Compound; System; Method; Remark; Result
bare Ru(0001); Xe atom (bonded to Ru of the surface) of reacted XeF2 (split into Xe (on Ru) and 2 × F (on Ru)), coverage 0.99 per nm²; r2SCAN ΔSCF on r2SCAN+rVV10 geometries; "not checked against measurements; other products may be lower"; "work-function-corrected Xe 3d5/2 binding energy shift vs. Xe with 2 bonded F neighbours in XeF2 vapour (Φ of the adsorbate-free surface added) -4.44 eV; Xe 3d5/2 BE shift due to initial-state effects, relative to Xe with bonds to 2 F in XeF2 vapor, with the adsorbate-free surface's WF added -1.91 eV; Xe 3d5/2 binding-energy shift due to final-state effects, relative to xenon bonded to 2 fluorine atoms in gaseous XeF2, after adding the work function of the surface without adsorbates -2.53 eV"
amorphous SiO2 surface at a coverage of 4.1 OH per nm²; "Xe atom (in FXe; bonded to F, and to O of the surface) of reacted XeF2 (split into FXe (on O) and F (on Si)), coverage 0.69 per nm²"; r2SCAN ΔSCF on r2SCAN+rVV10 geometries; "not checked against measurements; one small patch, and a learned potential made the glass; the surface is metastable, as it has a lower form; other products may be lower; less sure, as electrons probably drifted into a level that the hole pulls down"; "Xe 3d5/2 BE shift from Xe with 2 bonded F neighbors in XeF2 vapor -1.36 eV; screening contribution to the Xe 3d5/2 binding energy shift with respect to Xe bound to 2 F atoms in gaseous XeF2 -1.28 eV"
Cl-covered Si(100)-p(2×1) with all dimers doubly occupied (one Cl per dimer Si); Xe atom (no bond to the surface) of reacted XeF2 (split into Xe (with no bond to the surface) and 2 × F (on Si)), coverage 0.85 per nm²; PBEsol ΔSCF on r2SCAN+rVV10 geometries; "not checked against measurements; other products may be lower"; Xe 3d5/2 BE shift from Xe with 2 bonded F neighbors in XeF2 vapor -4.03 eV
H:Si0.5Ge0.5(100)-(2×1) with both atoms of every dimer singly H-terminated; Xe atom (no bond to the surface) of reacted XeF2 (split into Xe (with no bond to the surface), F (on Si) and F (on Ge)), coverage 0.82 per nm²; PBEsol ΔSCF on r2SCAN+rVV10 geometries; "not checked against measurements; one random arrangement of the alloy; other products may be lower"; Xe 3d5/2 BE shift from Xe with 2 bonded F neighbors in XeF2 vapor -4.45 eV